We ran PET-OMat-S (machine-learned potential) on Ga<sub>3</sub>CuBa (I4mm) (remark: without LO-TO splitting) and found that its ω<sub>max</sub>(Γ) is 163 cm-1.

When GaZnSrBa (R3m) is calculated with PBEsol (remark: without LO-TO splitting), the ω<sub>max</sub>(Γ) is 175 cm-1.

When AlIn<sub>3</sub>SbAs<sub>3</sub> (Pmm2) is calculated with PBEsol (remark: without LO-TO splitting), the ω<sub>max</sub>(Γ) is 322 cm-1.

We ran PBEsol on WMoO4 (Imm2) (remark: without LO-TO splitting) and found that its ω<sub>max</sub>(Γ) is 805 cm-1.

We ran PBEsol on La2Pd2PSbO2 (P4mm) (on the lattice of La2Pd2PAsO2) (remark: without LO-TO splitting) and found that its ω<sub>max</sub>(Γ) is 395 cm-1.

When Sc<sub>8</sub>S<sub>5</sub>O<sub>7</sub> (C2) is calculated with PBEsol (remark: without LO-TO splitting), the ω<sub>max</sub>(Γ) is 596 cm-1.

When Ga<sub>2</sub>AsSb (P3m1) is calculated with r²SCAN (remark: without LO-TO splitting), the ω<sub>max</sub>(Γ) is 256 cm-1.

When HgCdSe2 (R3m) is calculated with MACE-MPA-0 (machine-learned potential) (remark: without LO-TO splitting), the ω<sub>max</sub>(Γ) is 173 cm-1.

We ran PBEsol on FeLiF<sub>6</sub> (R-3) (sheared by +1.8% between the [0001] and [11-20] axes) (remark: without LO-TO splitting) and found that its ω<sub>max</sub>(Γ) is 663 cm-1.

We ran PBEsol on MnCo3Ga4 (P4/mmm) (remark: without LO-TO splitting) and found that its ω<sub>max</sub>(Γ) is 264 cm-1.

When InMg<sub>2</sub>SrGe (I4mm) is calculated with PET-OMAD-S (machine-learned potential) (remark: without LO-TO splitting), the ω<sub>max</sub>(Γ) is 249 cm-1.

When Zn3MoO6 (R3) (+2% biaxial strain in the (0001) plane) is calculated with PBEsol (remark: without LO-TO splitting), the ω<sub>max</sub>(Γ) is 849 cm-1.

When Co2PtAl3 (P4/mmm) is calculated with PBEsol (remark: without LO-TO splitting), the ω<sub>max</sub>(Γ) is 386 cm-1.

We ran rVV10 on zirconium triselenide (ZrSe<sub>3</sub>) (P2<sub>1</sub>/m) (+2% strain along [010], no Poisson relaxation) (remark: without LO-TO splitting) and found that its ω<sub>max</sub>(Γ) is 273 cm-1. Experimentally, unstrained ZrSe3 (ZrSe3 type, P21/m) has a highest zone-centre phonon of 302 cm⁻¹ (Ag mode, Se-Se pair stretch, Raman).

We ran PET-OMat-S (machine-learned potential) on Ti2CuPb (P4/mmm) (remark: without LO-TO splitting) and found that its ω<sub>max</sub>(Γ) is 269 cm-1.

When Cu3Au-type SnPt<sub>3</sub> is calculated with rVV10 (remark: without LO-TO splitting), the ω<sub>max</sub>(Γ) is 158 cm-1.

When ZnSr<sub>2</sub>O<sub>2</sub>Br<sub>2</sub> (C2/m) is calculated with MACE-MPA-0 (machine-learned potential) (remark: without LO-TO splitting), the ω<sub>max</sub>(Γ) is 659 cm-1.

We ran r²SCAN on InGa3Al2As6 (Pmm2) (remark: without LO-TO splitting) and found that its ω<sub>max</sub>(Γ) is 372 cm-1.

We ran GFN1-xTB (tight binding) on Al<sub>4</sub>P<sub>3</sub>As (I-42m) (remark: without LO-TO splitting) and found that its ω<sub>max</sub>(Γ) is 392 cm-1.

When NbTaCa<sub>4</sub>N<sub>6</sub> (C2) is calculated with HISS (remark: without LO-TO splitting), the ω<sub>max</sub>(Γ) is 702 cm-1.

When L12 YAl<sub>3</sub> is calculated with HSE12 (remark: without LO-TO splitting), the ω<sub>max</sub>(Γ) is 303 cm-1.

When rhombohedral silver fulminate (AgNCO) is calculated with r²SCAN (remark: without LO-TO splitting), the ω<sub>max</sub>(Γ) is 2176 cm-1.

We ran PBEsol on Th2N2Se (P-3m1) (-1% uniaxial strain along [1-100]) (remark: without LO-TO splitting) and found that its ω<sub>max</sub>(Γ) is 482 cm-1.

We ran BLYP on MgPbC<sub>2</sub>O<sub>6</sub> (R-3) (remark: without LO-TO splitting) and found that its ω<sub>max</sub>(Γ) is 1346 cm-1.